Calculated properties

RhTl(101) (#123), sites: 1 by RPA, on RPBE's structures => RPA adsorption energy of OH 0.52 eV